Co3Ni3Cu (P63/m) was studied in DFT-r2SCAN, where its density of electronic states g(E) within roughly 0.4 eV on either side of the Fermi level equals 0.931 states/eV per atom, its spin polarization ratio near the Fermi energy equals -68.96 % and its largest single-site spin moment (m_max) equals 1.996 Bohr magnetons.
Within DFT-r2SCAN, neutral hydrogen at an interstitial site in TiV5Sb2 (P-4m2, tetragonal) (calculated in a cell of 32 atoms) is found to have a density of electronic states g(E) within roughly 0.4 eV on either side of the Fermi level of 0.894 states/eV per atom.
A nitrogen-for-carbon substitution (site 3 of 8) in Ta3Si5C8 (P3m1, trigonal) (3.12% N doping) was studied in r2SCAN-L, where its density of electronic states g(E) within roughly 0.4 eV on either side of the Fermi level equals 0.293 states/eV per atom.
Within DFT-PBEsol, In4Al19GeAs4Sb20 (P3m1) (remark: doubtful: the moment doesn't fit the electron count, so bands are partly filled on this k-mesh) is found to have a largest single-site spin moment (m_max) of 0.083 Bohr magnetons.
A silicon-for-gallium substitution in Mg2PtGaO6 (R3, rhombohedral) (1-in-4 replacement) was studied in OFR2, where its density of electronic states g(E) within roughly 0.4 eV on either side of the Fermi level equals 0.386 states/eV per atom.
Within evGW0@r2SCAN, Cs2Li3GaO4 (Ibam, orthorhombic) is found to have a calculated largest spacing between adjacent energy levels near the Fermi level of 6.473 eV and a calculated occupied-unoccupied gap of 6.473 eV.
Ti substituting for Au in purple plague (AuAl2) (Fm-3m) (1 in 8) was studied in DFT-r2SCAN, where its density of electronic states g(E) within roughly 0.4 eV on either side of the Fermi level equals 0.336 states/eV per atom.
Within DFT-r2SCAN, a neutral missing tungsten atom (site 3 of 4) in W5Mo7 (P2/m, monoclinic) (calculated in a cell of 24 atoms) is found to have an average outward movement of the atoms coordinating the defect site of -0.017 Å and a greatest distance moved by any host atom of 0.029 Å.
Within optPBE-vdW, Ba2Ag3ZnAl4 (P-4m2, tetragonal) is found to have a density of electronic states g(E) within roughly 0.4 eV on either side of the Fermi level of 0.628 states/eV per atom.
Within DFT-HSE06, a (11-20) slab of InGa4P2Sb3 (R3m, rhombohedral) (4.2 Å thick film) is found to have a calculated min. direct gap of 2.137 eV.
Experimentally, ZrSSe (P-3m1) has a band gap of 1.46 eV (single crystal, n-type, approximate). A (010) slab of ZrSSe (Pnma, orthorhombic) (3.8 Å thick film) was studied in DFT-PBEsol, where its calculated electronic band gap equals 1.30 eV.
A 2D sheet of ScSe5 (Cmcm, orthorhombic) (layer number N = 1) was studied in DFT (LDA), where its cleavage energy E_cl equals 0.17 J/m2.
A (001) slab of CsC2N5 (C2/c, monoclinic) (15.0 Å thick film) was studied in DFT-r2SCAN, where its CBM depth below vacuum equals 2.08 eV.
Within r2SCAN+D3(BJ), W3Se5S (Cm, monoclinic) (remark: doubtful) is found to have a conduction-band effective mass of 0.69 m₀.
Within PET-OMat-S (machine-learned potential), a neutral Y vacancy (15-fold site) in Y5AgZn2 (Fmmm) (32-atom cell, from the pure elements) is found to have a defect formation energy of 1.85 eV.
A (110) slab of Cu8Sn (I4/mmm, tetragonal) (11.0 Å thick film) was studied in DFT-HSE06, where its calculated electronic band gap equals 0.00 eV.
A (11-20) slab of IrCo2AgAl4 (R-3m, rhombohedral) (10.4 Å thick film) was studied in BEEF-vdW, where its calculated electronic band gap equals 0.00 eV.
Within DFT-PBEsol, a neutral Sn-on-Se antisite (next to 2 Ge and 1 Sn) in a sheet of Ge6SnSe8 (30-atom cell) is found to have a CBM depth below vacuum of 4.52 eV.
Within SOGGA, Hf6Co4SiGe5 (Cm, monoclinic) is found to have a volume per atom of 15.3 Å^3/atom.
Pb2CoWO6 (C2/m, monoclinic) was studied in DFT-r2SCAN (remark: not the ground state), where its calculated largest spacing between adjacent energy levels near the Fermi level equals 0.531 eV and its calculated occupied-unoccupied gap equals 0.531 eV.
SrGaTaO5 (C2/c, monoclinic) was studied in MACE-MPA-0+D3(BJ) (machine-learned potential), where its G_H equals 46.11 GPa, its polycrystalline Young's modulus (Hill) equals 121.2 GPa, its Poisson's ratio (Voigt–Reuss–Hill average) equals 0.315, its longitudinal sound velocity v_l (polycrystalline) equals 5.218 km s⁻¹, its transverse wave speed c_T in a polycrystalline solid equals 2.713 km s⁻¹ and its Debye temperature from elastic constants equals 376.3 K.
A phosphorus-for-tellurium substitution (next to 3 Bi and 3 Ge) in trigonal Ge2Bi2Te5 (1-in-20 replacement) was studied in rev-vdW-DF2 (remark: doubtful), where its substitution energy E_sub equals 0.87 eV.
Within DFT-PBEsol, a cobalt-for-bismuth substitution in Bi2O2Te (I4/mmm, tetragonal) (1-in-10 replacement) is found to have an a-axis length of 3.917 Å, a length of lattice vector c of 12.80 Å, a doped-site bond distance d_avg, averaged over the 4 nearest neighbours of 1.996 Å and a relative change in volume per atom of -1.142 %.
VIr2Al8 (Immm, orthorhombic) was studied in DFT-HSE06, where its calculated electronic band gap equals 0.00 eV.